Simulation summary

A (100)-oriented surface of LiZnPO4 (lithium zinc orthophosphate) [No. 82] (film thickness 4.7 Å) was studied in optB88-vdW, where its ionization potential equals 7.60 eV.
Within r²SCAN+SOC, a (11-20)-oriented B2 Ga3 N1 P4 surface [No. 160] (film thickness 5.2 Å) is found to have an ionization potential of 5.41 eV.